Calculated properties

1. In3Al3AsSb5 (space group Pmm2), -1% biaxial strain in the (001) plane: DFT (PBEsol) energy relative to the unstrained structure 1.382 meV atom⁻¹, mean in-plane stress σ$_{∥}$ (positive = tensile) -0.734 GPa
2. HfWTi2O8 (space group Imm2), -2.4% uniaxial strain along [010]: SevenNet-l3i5 (machine-learned potential) energy relative to the unstrained structure 7.219 meV atom⁻¹, axial stress under uniaxial loading (tensile positive) -8.424 GPa
3. TaNbC$_{2}$ (space group #123), -0.75% biaxial strain in the (110) plane: SevenNet-l3i5 (machine-learned potential) energy relative to the unstrained structure 2.957 meV atom⁻¹, mean in-plane stress σ$_{∥}$ (positive = tensile) -5.669 GPa
4. α-silicon nitride, +1.5% biaxial strain in the (0001) plane: PET-OMat-S (machine-learned potential) energy relative to the unstrained structure 6.668 meV atom⁻¹, mean in-plane stress σ$_{∥}$ (positive = tensile) 6.739 GPa
5. Ba$_{3}$ZrTi$_{2}$O$_{9}$ (space group #25), +2% uniaxial strain along [001], other dimensions held: rigid-ion Morse (force field) (remark: doubtful) energy relative to the unstrained structure 4.411 meV atom⁻¹, axial stress under uniaxial loading (tensile positive) 5.052 GPa
6. Mo$_{2}$SeS$_{3}$, ultrathin sheet, +1.6% biaxial strain in its plane: CHGNet 0.3.0 (machine-learned potential) energy relative to the unstrained structure 7.179 meV atom⁻¹, mean in-plane stress (σ$_{xx}$ + σ$_{yy}$)/2 (negative in compression) 2.272 N/m
7. GeSi3 (space group R3m), +3% biaxial strain in the (0001) plane: Tersoff (force field) energy relative to the unstrained structure 22.93 meV atom⁻¹, mean in-plane stress σ$_{∥}$ (positive = tensile) 5.683 GPa
8. In$_{3}$GaAs$_{2}$Sb$_{2}$ (space group #8), +1.2% biaxial strain in the (010) plane: PET-OMat-S (machine-learned potential) energy relative to the unstrained structure 2.357 meV atom⁻¹, mean in-plane stress σ$_{∥}$ (positive = tensile) 1.005 GPa
9. W$_{3}$MoS$_{8}$ (space group #187), -1.2% biaxial strain in the (0001) plane: PET-OMat-S+D3(BJ) (machine-learned potential) energy relative to the unstrained structure 4.394 meV atom⁻¹, mean in-plane stress σ$_{∥}$ (positive = tensile) -3.417 GPa
10. SiO2 (space group P6222), +2.4% biaxial strain in the (10-10) plane, other dimensions held: non-SCC DFTB (tight binding) energy relative to the unstrained structure 15.41 meV atom⁻¹, mean in-plane stress σ$_{∥}$ (positive = tensile) 7.598 GPa
11. Ga$_{3}$AlAs$_{4}$ (space group #156), -1.5% uniaxial strain along [0001]: GFN1-xTB (tight binding) energy relative to the unstrained structure 1.746 meV atom⁻¹, axial stress under uniaxial loading (tensile positive) -1.612 GPa
12. KLaAu$_{4}$O$_{8}$ (space group #82), +1% biaxial strain in the (001) plane: DFT (PBEsol) energy relative to the unstrained structure 1.069 meV atom⁻¹, mean in-plane stress σ$_{∥}$ (positive = tensile) 1.404 GPa
13. perovskite potassium magnesium hydride, +0.75% biaxial strain in the (001) plane: DFT (PBEsol) energy relative to the unstrained structure 0.172 meV atom⁻¹, mean in-plane stress σ$_{∥}$ (positive = tensile) 0.602 GPa
14. PtNi4Zn5 (space group C2/m), +3% uniaxial strain along [100]: DFT (PBEsol) energy relative to the unstrained structure 4.063 meV atom⁻¹, axial stress under uniaxial loading (tensile positive) 3.737 GPa
15. Ga$_{5}$AlN$_{6}$ (space group #8), +1.6% biaxial strain in the (010) plane: SevenNet-l3i5 (machine-learned potential) energy relative to the unstrained structure 6.724 meV atom⁻¹, mean in-plane stress σ$_{∥}$ (positive = tensile) 5.795 GPa
16. Cs$_{2}$TiGe$_{3}$O$_{9}$ (space group #176), +1.5% biaxial strain in the (0001) plane: PET-MAD-S 1.6 (machine-learned potential) energy relative to the unstrained structure 2.668 meV atom⁻¹, mean in-plane stress σ$_{∥}$ (positive = tensile) 1.752 GPa